Computed values

Compound, Space group, System, Functional, Remark, Result
Q³ α-cristobalite SiO2(101) surface (4.9 SiOH nm⁻²), -, "band of the O-H stretch of weakly hydrogen-bonded OH bonded to Si (the lower in wavenumber of 2 such; one mode per cell) at the reacting site before the step O-H* + Hf(MeCp)2Me(OMe) → O-Hf(MeCp)2Me* + MeOH, lateral cell size 1.6 nm²", r2SCAN+rVV10, such values missed their lab check in r2SCAN+rVV10, harmonic wavenumber 3697 cm-1; harmonic wavenumber with D in place of H 2693 cm-1
β-Si3N4(0001) with 6.0 NH2 and 6.0 NH per nm², -, "band of the Si-N stretch of NH bonded to Hf and Si (mixed with the twist of NH2 bonded to Hf and Si; one mode per cell) at the reacting site after the step N-H* + N-Hf(NH2)3* → (N)2Hf(NH2)2* + NH3 (earlier: HfCl4 binds at N-H and loses Cl as HCl, then NH3 replaces the grafted group's Cl with NH2, releasing HCl (three times)), 1.5 nm² cell", PBEsol, such values missed their lab check in r2SCAN+rVV10; the product may have lower forms, harmonic wavenumber 865 cm-1
HfO2 (hafnium oxide), Pca21, "Si–N defect pair (Si_Hf–N_O), charge -1, at a 4-fold site of O, C1 symmetry, local vibrational mode: the highest of 3", r2SCAN, "its lab check passed, but had no case like this; the structure may be metastable in r2SCAN", harmonic wavenumber 883 cm-1; harmonic wavenumber (³⁰Si in place of ²⁸Si at the defect's Si) 881 cm-1; harmonic wavenumber (¹⁵N in place of ¹⁴N at the defect's N) 875 cm-1; harmonic wavenumber (¹⁸O in place of ¹⁶O at an O 1.68 Å from the defect's Si) 862 cm-1
wurtzite gallium nitride, P63mc, "Sc–Li defect pair (Sc_Ga–Li_Ga), charge -2, Cs symmetry, local vibrational mode: the 7th highest of 9, in a phonon gap", r2SCAN, "its lab check passed, but had no case like this", harmonic wavenumber 431 cm-1; harmonic wavenumber (⁶Li in place of ⁷Li at the defect's Li) 438 cm-1
"H-saturated Si(100)-2×1 (two H per dimer, one on each Si)", -, "band of the C-C stretch of CH bonded to two C (mixed with the bend of CH bonded to two C; the highest in wavenumber of 3 such; one mode per cell) at the reacting site after the step Si-H* + CoCp2 → Si-C5H5* + CoH(C5H5), lateral cell size 1.2 nm²", r2SCAN+rVV10, the product may have lower forms, harmonic wavenumber 1577 cm-1; harmonic wavenumber with D in place of H 1518 cm-1